crystal; space group; system; method; remark; result
amorphous In-Zn oxide (In:Zn = 1:5); -; O atom (neighbours Zn at 1.95 Å (which has 4 O), Zn at 1.96 Å (4 O), Zn at 1.98 Å (4 O), Zn at 2.04 Å (4 O)), defect-free, quenched sample 1, 1 eV broadening, energy scale calibrated to ZnO's measured peak; r²SCAN with a full core hole; "not checked against measurements; a learned potential made the glass"; "peak cross-section of the O K-edge absorption (1st of 2 peaks) 1.26 Mb; peak cross-section of the O K-edge absorption (2nd of 2 peaks) 0.43 Mb"
the reaction cyclo[CH(SiI)CHCHCHCH]* → (Cp)* + SiI* on Co/Si-terminated CoSi2(110); -; -; optB88-vdW//rev-vdW-DF2; not checked against measurements; reaction energy (each species adsorbed separately) -0.32 eV
bare Rh(111) substrate; -; ordered monolayer of the phosphonic acid C8H19O3P (R-PO(OH)2 → RPO3H* + ½ H2, R = octyl); rev-vdW-DF2; "not checked against measurements; a small difference, which magnifies errors"; "reaction energy per added molecule (on going from 3.22 to 4.02 per nm², negative if favourable) -2.2 eV; reaction energy per added molecule (on going from 4.02 to 4.60 per nm², negative if favourable) -1.9 eV"
amorphous In-Ga-Zn oxide (In:Ga:Zn = 2:1:3); -; "In atom (neighbours O at 2.11, 2.13, 2.17, 2.17, 2.21 and 2.24 Å; nearest metal Ga at 2.92 Å), defect-free, quenched sample 3"; LAK ΔSCF on r²SCAN geometries; "not checked against measurements; a learned potential made the glass"; core-level In 3d binding-energy shift (relative to its element's mean in the defect-free film) -0.10 eV
AlTi₂N; No. 194; Ag_Ti defect; RPBE on r²SCAN geometries; not checked against measurements; solution energy (against bulk Ag and bulk Ti) 3.13 eV
α-beryllium monoxide; -; V_Be defect, net magnetization 1 μB (q = -1), 0 μB (q = -2); HSE06; such energies were too low in their lab check; "vertical emission energy if radiative (electron capture at charge -1) 5.87 eV; vertical photoionization energy (electron release from charge -2) 8.10 eV; vertical emission energy if radiative (hole capture at charge -2) 1.46 eV; vertical photoionization energy (hole release from charge -1) 3.69 eV"
the gas-phase dissociation ZrCl3(hfac)⁺ → ZrCl3⁺ + hfac; -; hfac: hexafluoroacetylacetonato; ωB97M-V//ωB97X-D3(BJ); not checked against measurements; dissociation energy at 0 K 2.80 eV
zincite (zinc monoxide); -; Cu_Zn-Liᵢ complex, charge +1, C1 symmetry, local vibrational mode: the 2nd highest of 2, mostly of atoms other than the defect's Li, in a phonon gap; HSE06 at r²SCAN's lattice; its lab check passed, but had no case like this; harmonic wavenumber 319 cm-1
diamond-cubic germanium; No. 227; Hg_Ge defect, at the measured lattice, charge -1, spin 1/2, about Cs symmetry, nucleus: Ge with 3 Ge at 2.42 to 2.43 Å and 1 Hg at 2.50 Å, 4.13 Å from the atom with the most spin; HSE06; "probably depends on the cell's size; sensitive to the k-mesh; rough, as it's sensitive to the k-mesh; the isotropic part lacks core polarization"; "principal ⁷³Ge hyperfine value (smallest in size) 4.78 MHz; principal ⁷³Ge hyperfine value (middle in size) 5.51 MHz; principal ⁷³Ge hyperfine value (largest in size) 5.78 MHz"
zincblende cadmium(II) telluride; No. 216; P_Te-V_Te complex, q = +1, point group Cs; RPBE at r²SCAN's lattice; -; mean distance from P to 4 Cd neighbours (for the defect's P, 64-site cell, one k-point) 2.504 Å
Ga₂O₃ in the amorphous state; -; "O atom (bonded to 3 Ga; 2.65 Å from the defect) at an O vacancy (charge +2; the missing O was bonded to 4 Ga; nearest metals Ga at 2.1 Å, Ga at 2.1 Å, Ga at 2.3 Å, Ga at 2.4 Å and Ga at 3.1 Å)"; LAK on r²SCAN geometries; "such values missed their lab check; a learned potential made the glass"; quadrupole coupling C_Q of ¹⁷O 5.73 MHz
2H-aluminium nitride; -; Ge_Al-Zn_Al complex, charge -1, spin 1/2, about C1 symmetry, nucleus: Zn with 4 N at 2.01 to 2.06 Å, part of the defect, 3.24 Å from the atom with the most spin; r²SCAN on HSE06 geometries; this charge is never the stable one; "quadrupole coupling eQVzz/h of ⁶⁷Zn 4.46 MHz; net spin on the atom (in its Voronoi cell) 0.000 electrons"
a single Co adatom on Ta(110) with Pt in a quarter of its top layer; -; -; transition-state theory on PBEsol with r²SCAN+rVV10's prefactor; "not checked against measurements; the added element's arrangement is assumed"; "rate per path of hopping in the easiest direction (25 °C) 0.23 s⁻¹; rate per path of hopping in the easiest direction (100 °C) 110 s⁻¹; rate per path of hopping in the easiest direction (250 °C) 130000 s⁻¹; rate per path of hopping in the easiest direction (400 °C) 6.4e+06 s⁻¹"
dissociation of adsorbed Si₃H₈ into SiH₃SiH₂SiH₂* and H* on Si-terminated Mo₃Si(110) bearing 3.7 PF₃ per nm²; -; 1.35 nm² surface supercell; RPBE//rev-vdW-DF2; "not checked against measurements; the layer rearranges into a higher form than its reference, and a lower one may exist"; reaction energy (each species adsorbed separately) -0.27 eV
AlP:C (F-43m, [C] = 1.5×10²¹ cm⁻³, 6.25% of the P sublattice); -; without spin-orbit coupling, periodic arrangement of neutral dopant atoms, undoped bulk r2SCAN cell dimensions; TASK on r²SCAN geometries; not checked against measurements; Fermi level below the valence band edge (undoped host with as many holes in jellium) 0.211 eV
cubic zinc-blende ZnO with 16.7% of the cations substituted by Na and 16.7% by Ga; -; zero stress, one Zn₃₂Na₈Ga₈O₄₈ special quasirandom structure (SQS); r²SCAN+rVV10; -; volume per cation site 24.20 Å³
AuAl2; Fm-3m; free-standing 0.85 nm thick (110) film, 4 atomic layers, 300 K, current along [001]; RPBE on rescaled r²SCAN geometries; not checked against measurements; "ballistic conductance per width 8.10 G₀/nm; ballistic conductance per cross-sectional area 0.728 ×10¹⁵ S/m²; ratio to the bulk's ballistic conductance per area 1.00; ratio to the bulk's conductivity (at the same constant relaxation time) 0.702"
MIM structure with a monoclinic HfO₂(010) dielectric, TiN(001) electrodes and 7.5 × 10¹⁴ cm⁻² of excess O; -; "O atom (bonded to 2 Ti at 1.92 to 2.11 Å and 1 Hf at 2.07 Å; 2.9 Å from the defect's centre; 1.8 Å into the monoclinic HfO2(010) from the electrode's outer plane) at N on O's site (1.5 Å into the monoclinic HfO2(010) from the electrode's outer plane) in a stack"; PBEsol ΔSCF on r²SCAN geometries; "atoms' shifts narrowly missed their lab check; one small model of the interface; includes a wider rearrangement of the stack; the oxide's binding energies are probably too high"; core-level O 1s binding energy (from the Fermi level, calibrated to one measured line) 529.59 eV
GaN(101̄0) with NH₂ and H coadsorbed on all surface Ga and N sites, respectively (one per site); -; "reaction N-GaMe2* + NH3 + NH3 → N-GaMe(NH2)* + CH4 + NH3 (co-reactant's ligand exchange; following N-H* + GaMe3 → N-GaMe2* + CH4; the grafted Ga is bonded to one N and one NH2 of the surface), 0.99 nm² surface cell"; r²SCAN+rVV10; not checked against measurements; "co-adsorption energy of both molecules before reaction (negative if bound) -0.97 eV; reaction energy (from the separated reactants to the separated products) -0.04 eV; reaction energy (from the separated reactants to the separated products, at the best site found) -0.78 eV; reaction energy (from the separated reactants to the adsorbed products, before desorption) -0.76 eV; desorption energy of both gaseous products 0.72 eV"
the aqueous cleavage of the Al-O bond of Al(OH)2(H2O)-OSi(OH)3 (a cluster model of a silicate of Al) by H3PO4; -; 3 further explicit waters, etchant at 1 mol/L, a path on which the metal first binds the new group; B3LYP-D4/C-PCM; "this method missed its lab check; the metal has fewer neighbors than in many solids, so may react far more easily than its film; the metal may hold too few waters; ωB97M-V's barriers on metals are below measured ones; forms with a further bridge, which can be much lower, were left out"; Gibbs energy rise at 25 °C (between the two points that set ωB97M-V's barrier) 32.2 kJ/mol
α-cristobalite SiO2(101) with 4.9 single silanols per nm²; -; band of the bend of OH bonded to Zr (2 modes per cell) at the reacting site before the step Zr-O-H* + Hf(NMe2)4 → Zr-O-Hf(NMe2)3* + HNMe2 (earlier: ZrCl4 binds at O-H and loses Cl as HCl, then H2O replaces the grafted group's Cl with OH, releasing HCl (three times)), 1.6 nm² cell; PBEsol; "not checked against measurements; less sure, as it couples to atoms that were held; rough, from few k-points"; infrared intensity (per cell, summed over both in-plane directions) 360 km/mol
α-quartz germanium(IV) oxide; -; F_O defect, μ_tot(q = 0) = 1 μB, μ_tot(q = -1) = 0 μB, q = 0 in a metastable atomic configuration; r²SCAN; "one charge is never the lowest (negative U); it has rearranged away from the named sites; such values missed their lab check"; relaxation energy (charge 0, from the geometry of charge -1) 2.04 eV
m-hafnium(IV) oxide; -; C_O-Ta_Hf complex, charge -2, spin 1/2, on the O site with 4 Hf at a mean 2.20 Å, about C1 symmetry, nucleus: Hf with 7 O at 2.05 to 2.26 Å, 3.43 Å from the atom with the most spin; r²SCAN on HSE06 geometries; -; net spin on the atom (in its Voronoi cell) 0.014 electrons
O vacancy defect near the interface of an amorphous SiO₂ film with a β-Ga₂O₃(2̄01) substrate; -; 5.7 Å into the amorphous SiO2 from interface 1, at a site bonded to 2 Si, Fermi level at the VBM of β-Ga2O3, against O2 molecules; r²SCAN; "one site in one model; not converged with the cell's size; not checked against measurements"; formation energy (charge +2) 3.75 eV